{"compound": "karelianite (vanadium sesquioxide)", "system": "ISPIN = 1", "method": "PBE+U", "energy relative to the ferromagnetically initialized configuration [meV per V atom]": 1915}